DFT results

Calculations on the (01-15) surface of Al3ReO6 [R-3] with DFT-r2SCAN yield a specific surface energy of 1.7 J/m^2.